Zr₄CoNiGe₂Si₂ [Cm] by DFT (PBEsol) -> mean atomic volume 16.0 Å³ per atom
Heusler NbCo2Al [Fm-3m] by LDA+SOC -> net magnetic moment μ 0.43 μB per atom [experiment: saturation moment per atom 0.338 μB (at 4.2 or 5 K)]
Cs₂SnF₆ (cesium tin fluoride) [Fm3̄m] by DFT (PBEsol) -> lowest Γ-point phonon frequency excluding acoustic modes (imaginary reported as negative) 46.70 1/cm
Na₂SiAsP [Ima2] by HSE06 hybrid DFT -> mean atomic volume 23.0 Å³ per atom
intermetallic Y₃Cu₃AlIn₂ [Amm2], Amm2 order with 33% unlike pairs by DFT (PBEsol) -> mean atomic volume 19.7 Å³ per atom
Ba₂IrO₄ (barium iridium oxide) [I4/mmm], -1% biaxial strain in the (001) plane by HSE06 hybrid DFT -> N(E) within ~0.2 eV of E_F 0.313 states/eV per atom
Sc5Cu4Al [P4/mmm] by DFT (PBEsol) -> K_0 94 GPa
CoNiB₂ (cobalt nickel boride) [Pmc2₁] by DFT-LDA -> mean atomic volume 7.6 Å³ per atom
C₁₂H₈N₂O₄ [P1̄] by HSE06+D3 -> m_e* 0.95 m0
intermetallic TiNi₂Ga [P4/mmm], -0.8% biaxial strain in the (001) plane by HSE06 hybrid DFT -> N(E) within ~0.2 eV of E_F 0.517 states/eV per atom, mean Fermi velocity ⟨v_F⟩ 3.909 10⁵ m/s
intermetallic Ni₂CuIn₄ [R3̄m], on the lattice of Ni2CuSn4 by HSE06 hybrid DFT -> N(E) within ~0.2 eV of E_F 0.375 states/eV per atom
tetragonal perovskite KNbO₃, +2% biaxial strain in the (110) plane, other dimensions held by WC -> calculated band gap E_g 1.53 eV
Te2SeSO8 [Cm], +0.5% uniaxial strain along [010] by DFT (PBEsol) -> E_strain 0.198 meV/atom, tension-positive uniaxial stress 1.123 GPa
RbLiAgF₆ (rubidium lithium silver fluoride) [P3̄1c] by DFT (PBEsol) -> calculated band gap E_g 0.00 eV
cubic ZrO₂ by PET-OMat-S (machine-learned potential) -> polycrystalline longitudinal elastic wave velocity v_l 7.835 km s⁻¹, polycrystalline shear wave velocity 4.136 km s⁻¹, Debye temperature Θ_D from the average sound velocity 615.9 K [experiment: ZrO2 (phase not stated): longitudinal speed of sound 7020 m/s, or 7.02 km/s (ceramic, sample density 5.70 g/cm3), transverse speed of sound 3660 m/s, or 3.66 km/s (ceramic, sample density 5.70 g/cm3)]
Ba3Zn2Sn2Pb2 [Cm] by MACE-MPA-0 (machine-learned potential) -> ΔH_f -0.47 eV/atom